compound & symmetry & system & functional & result \\
\hline
Heusler AlPt$_{2}$Sc & - & - & DFT-PBEsol & mass density 12.17 g/cc; formation energy with respect to competing phases 60 meV atom⁻¹; density of states at the Fermi energy 0.44 per eV per atom \\
triclinic Mo$_{6}$Se$_{7}$ & P1 & - & DFT-r2SCAN & atomic volume 24.0 A^3/atom \\
monoclinic Al$_{4}$HgMg$_{9}$Se$_{16}$ & C2 & - & DFT-HSE06 & theoretical band gap with SOC 2.72 eV \\
monoclinic GaCuTeS & Cc & (2 2 $\bar{3}$) slab & r2SCAN+rVV10 & E$_{surf}$ 0.59 J/m2 \\
Ti3TaN4 & Pm-3m & - & DFT-r2SCAN & ΔH$_{f}$ -1.73 eV per atom \\
monoclinic AgPO$_{3}$ & P2$_{1}$/c & - & DFT-r2SCAN & net magnetic moment μ 0.00 Bohr magnetons per atom \\
hexagonal HfSc$_{2}$CO$_{2}$ & P6$_{3}$/mmc & (10$\bar{1}$0) slab & DFT (LDA) & vacuum work function 3.38 eV \\
monoclinic V$_{3}$Au$_{2}$AgO$_{12}$ & C2/c & - & DFT-r2SCAN & mass density 5.08 g/cc; formation energy with respect to competing phases 77 meV atom⁻¹; cohesive energy 4.66 eV per atom \\